* Ba7Sb3N2 (space group I4/mmm, #139), at a pressure of 3 GPa: r²SCAN cell length a 5.255 angstrom, c-axis lattice parameter 28.72 angstrom, mass density 5.672 g/cm^3, nearest-neighbor distance averaged over all atoms 2.924 angstrom, distance from barium to the closest atom in its first coordination shell 2.628 angstrom, longest Ba–neighbour distance in the first coordination sphere 2.978 angstrom
* W (tungsten) (space group Im-3m, #229), -2.25% strain along the [111] axis, no transverse cell relaxation: PET-OMat-S (machine-learned potential) total energy per atom referenced to zero strain 13.01 meV per atom, tension-positive uniaxial stress -11.93 GPa
* Cu9In2Ge (space group P4/mmm, #123): MACE-MPA-0 (machine-learned potential) ΔHf 0.02 eV/atom
* AlB4N5 (space group I-4m2, #119), -1.5% biaxial (100) strain at constant perpendicular cell length: GFN1-xTB (tight binding) (remark: doubtful) mh* (harmonic average over directions) 2.022 m0
* Ti2Ag3 (space group I4/mmm, #139), at a pressure of 10 GPa: HSE calculated energy band gap 0.00 eV
* NbS2 (niobium disulphide) (space group P6_3/mmc, #194): r²SCAN+D3(BJ) D(E) averaged from about 0.4 eV below to about 0.4 eV above EF 0.577 states/eV per atom
* Ca4PdCuZn2 (space group P-6m2, #187): r²SCAN+D3(BJ) bulk modulus K 32 GPa
* TaPt2Ni (space group I-4m2, #119): r²SCAN mass density 18.01 g/cm^3, nearest-neighbor distance averaged over all atoms 2.709 angstrom, cell length a 3.832 angstrom, c-axis lattice parameter 7.912 angstrom, shortest Pt nearest-neighbor distance 2.709 angstrom
* PtPdAgGa (space group P4mm, #99): r²SCAN+SOC D(E) averaged from about 0.2 eV below to about 0.2 eV above EF 0.256 states/eV per atom, avg. Fermi velocity vF 9.150 10⁵ m/s
* CsCl-type quicklime, at a pressure of 4 GPa: HSE calculated energy band gap 4.49 eV [lab value: CaO (NaCl type, Fm-3m) at ambient pressure: band gap 7.0 eV (approximate value)]
* MoSSe (space group Pm, #6): HSE calculated minimum direct band gap 1.587 eV
* Hf5ZrSn2Ge (space group Amm2, #38), uniaxially strained by +1.2% along [010]: GGA-PBEsol calculated energy band gap 0.00 eV
* Nb2TaVSn4Sb4 (space group I4mm): r²SCAN mass density 8.851 g/cm^3, nearest-neighbor distance averaged over all atoms 2.870 angstrom, cell length a 5.574 angstrom, c-axis lattice parameter 16.66 angstrom, ⟨dNN⟩ (Sn site, 8-fold coordination) 2.860 angstrom
* WCuAl (space group Imma, #74): r²SCAN D(E) averaged from about 0.2 eV below to about 0.2 eV above EF 0.280 states/eV per atom
* Fe2Si (diiron silicide) (space group P-3m1, #164), uniaxially strained by -1.6% along [0001]: DFT-LDA D(E) averaged from about 0.2 eV below to about 0.2 eV above EF 0.630 states/eV per atom, spin polarization near the Fermi level 37.79 %, maximum spin magnetic moment on a single atom 2.396 Bohr magnetons, E_MCA (positive: easy axis, negative: easy plane) -0.054 meV per atom, E_MCA/V (easy axis positive) -0.863 MJ/m³, M_orb for the most magnetic atomic species 0.014 Bohr magnetons
* Fe5PtCoNi3 (space group P4mm), +0.8% biaxial strain in the (001) plane: GGA-PBEsol cell volume per atom 11.5 Å³/atom
* PtZn2Al (space group P63/mmc): PET-OMat-S (machine-learned potential) shear modulus (VRH average) 46.13 GPa, Hill Young's modulus EH 122.5 GPa, C11 210.0 GPa, C12 106.4 GPa, C13 65.78 GPa, C33 180.3 GPa
* Y3SbO6 (space group R-3, #148): GGA-PBEsol C33 196.6 GPa, C44 52.33 GPa, isotropic Poisson ratio (VRH) 0.331, vL (polycrystal) 6.322 km s⁻¹, polycrystalline transverse sound velocity 3.181 km s⁻¹, Debye temperature from elastic constants 431.3 K
* Zr8In4GaSn3 (space group I4/mmm, #139): WC (remark: doubtful: it includes the strain energy of another functional's geometry) ΔHf -0.45 eV/atom
* W3GaC2 (space group P63/mmc), at 12 GPa: r²SCAN calculated energy band gap 0.00 eV
* Au2GaPb2 (space group Cmc2_1, #36), uniaxially strained by -0.75% along [100]: r²SCAN cell length a 4.288 angstrom, unit cell dimension b 13.69 angstrom, c-axis lattice parameter 8.790 angstrom, mass density 11.31 g/cm^3, nearest-neighbor distance averaged over all atoms 2.713 angstrom, distance from gallium to the closest atom in its first coordination shell 2.590 angstrom
* CoPd3Ni4 (space group I4/mmm, #139): HISS net spin moment 0.78 Bohr magnetons per atom
* Nb5Ag3 (space group C2/m, #12): r²SCAN mass density 9.194 g/cm^3, nearest-neighbor distance averaged over all atoms 2.631 angstrom, cell length a 10.19 angstrom, unit cell dimension b 4.736 angstrom, c-axis lattice parameter 6.459 angstrom, angle β between the conventional lattice vectors a and c 114.0 degrees
* SiH8 (space group I-4m2, #119), at a pressure of 0.5 GPa: MS1 calculated energy band gap 7.73 eV